Calculated properties

Compound  Symmetry  Case  Theory  Remark  Maximum atomic displacement in the host lattice [Å]
HfSc₂S₄  Cmmm, No. 65  Hᵢ⁰, periodic cell with 28 atoms  DFT-r2SCAN  -  0.213
MoWS₄  P-6m2, No. 187  Hᵢ⁰, periodic cell with 24 atoms  r2SCAN+D3(BJ)  -  0.069
Mg4HfSnO8  F-43m  neutral H interstitial, 28-atom cell  DFT-r2SCAN  -  0.230
Hg₃MgSe₂Te₂  Cmm2, No. 35  Hgᵢ⁰, periodic cell with 32 atoms  DFT-r2SCAN  -  0.817
Hf4TaSe5Te5  P3m1  neutral Te vacancy (site 3 of 5), 45-atom cell  r2SCAN+D3(BJ)  doubtful: the cells may differ in a second way, such as a distortion that only some of them made, so their differences needn't come from the stated change  0.530
Hf₅TiC₅N  P2/m, No. 10  Hᵢ⁰, periodic cell with 24 atoms  DFT-r2SCAN  -  0.145
ZnNi₄Ca₂P₃  P-4m2, No. 115  Cᵢ⁰, periodic cell with 30 atoms  DFT-r2SCAN  -  0.682
Sc2SnN  P63/mmc  neutral N interstitial, 32-atom cell  DFT-PBEsol  -  0.393
MoSiC₂  R3m, No. 160  Moᵢ⁰, periodic cell with 32 atoms  DFT-r2SCAN  -  1.444
InBPAs  Pmm2, No. 25  P_{As}⁰, periodic cell with 32 atoms  DFT-r2SCAN  -  0.091
Ga2Al3  R-3m  neutral Al interstitial, 65-atom cell  DFT-PBEsol  doubtful: a label or description may not fit the structure that was computed  2.548
Ga₂Pt₃Mg₂  R-3m, No. 166  Cᵢ⁰, periodic cell with 28 atoms  DFT-r2SCAN  -  0.248
VB3  R-3m  neutral B interstitial, 32-atom cell  DFT-r2SCAN  -  0.076
Ga8Te3Se5  Pm  neutral Cu interstitial, 32-atom cell  r2SCAN+D3(BJ)  -  0.194
AlMo₄Nb₅  P4/mmm, No. 123  Hᵢ⁰, periodic cell with 40 atoms  DFT-r2SCAN  -  0.069
Zr₃Sc₂CaN₆  P-1, No. 2  Hᵢ⁰, periodic cell with 36 atoms  DFT-r2SCAN  -  0.170